According to rVV10, TiCrO2Br2 (space group Pmm2) has a DOS within ~0.2 eV of EF of 0.677 states/eV per atom, a spin polarization P close to the Fermi level of 99.74 % and a largest local spin magnetic moment μ_spin of 2.567 μB.